Calculated properties

Formula; Symmetry; Method; K_0 [GPa]
LiVPtZn; F4̄3m; PET-OMat-S (machine-learned potential); 155
MgSc₂HfO₆; R3̄; HSEsol; 131
Nb3Ta4Mo; P4/mmm; PET-OMat-S (machine-learned potential); 187
IrCu₃; P6₃/mmc; MACE-MPA-0 (machine-learned potential); 167
Mg₂NbRh₄In; P4/mmm; DFT-PBEsol; 173
Zn2HfO4; Cmmm; PBE0; 172
Sr₃MgO; Pm3̄m; SevenNet-l3i5 (machine-learned potential); 31
Ba4MgAl; P4/mmm; SevenNet-0 (machine-learned potential); 15
InAl4Sb5; I-4; DFT-PBEsol; 51
CaAuAs; P6̄2m; PET-OMAD-S (machine-learned potential); 79
CoFe₈; I4/mmm; DFT-PBEsol; 317
CaZnAgIn; F-43m; DFT-PBEsol; 59
cobalt phosphoselenide (CoPSe); Pmn2₁; MACE-MPA-0 (machine-learned potential); 142
BeTi; Pm3̄m; PET-OMAD-S (machine-learned potential); 128
Sn₄C₃Ge; I4̄2m; DFT-PBEsol; 103
In₂AlP₂As; Cm; PET-OMat-S (machine-learned potential); 62
Zr₄NbV₃W₄; P2/m; DFT-PBEsol; 190
SrCa₃Sn₂O₈; Pm; DFT-PBEsol; 123
CaTa2O6; C2/m; MACE-MPA-0 (machine-learned potential); 96
Sr₂ZrPbO₆; Pm; DFT-PBEsol; 66
MgCdZn₂S₄; Amm2; PET-OMAD-S (machine-learned potential); 61
RbLiZrF₆; P312; DFT-PBEsol; 25
Cs₂KRbAgAuP₂; P1; SevenNet-l3i5 (machine-learned potential); 14
Cr₃VCN; Imm2; DFT-PBEsol; 226